With r2SCAN+rVV10, we obtain for a rearranged form of amorphous Si3N4 with NH2 and NH (1.16 nm² cell) (remark: one patch of a glass that a learned potential made) a valence band maximum of the slab's upper half relative to vacuum of -5.07 eV and a lowest unoccupied eigenvalue of the upper half of the slab, aligned to the vacuum level of -0.88 eV.
With HSE06//r2SCAN+rVV10, we obtain for HCl-treated Al2O3(0001) (alpha phase, bare before treatment, 5.1 molecules adsorbed per nm²) (surface unit cell of 1.37 nm²) a valence band maximum of the slab's upper half relative to vacuum of -9.39 eV and a lowest unoccupied eigenvalue of the upper half of the slab, aligned to the vacuum level of -2.40 eV.